| Formula | Space group | System | Method | Result |
|---|---|---|---|---|
| Ga2AlSb3 | Imm2 | (100) surface, 8.7 Å film | HSE06 hybrid DFT | EA 3.8 eV |
| Fe2P-type Pt2Ge | - | (10-10)-oriented surface, 5.9 Å thick film | r2SCAN meta-GGA | electronic DOS in a window of about ±0.2 eV centered on the Fermi energy 0.456 states/eV per atom |
| Hf2ZrTiO8 | #121 | neutral oxygen-site vacancy (V_{O}) (4-fold site), 24-atom host supercell, chemical potentials taken from the elemental phases | GGA-PBE | formation energy E_f 5.5 eV |
| ZrSSe | #8 | two-dimensional (2D) nanosheet, 2 ML | rVV10 | energy of cleavage 0.4 J/m² |
| Cd2HgSTe2 | Imm2 | (010) surface, 6.7 Å film | GGA-PBEsol | calculated smallest valence-to-conduction band gap at the same k-point 0.839 eV |
| InAs | - | (10-10)-oriented film, ~8 Å thick, outermost As replaced by Sb | MS2 | EA 4.0 eV |
| CuPt-ordered Ga2AsSb | R3m | neutral Sb vacancy, 28-atom cell | r2SCAN meta-GGA | average outward displacement of the defect's nearest neighbors -0.324 Å; maximum atomic displacement in the host lattice 0.626 Å |
| TaHgS2 | #166 | - | PET-MAD-S 1.6 (machine-learned potential) | atomic volume 23 Å³/atom |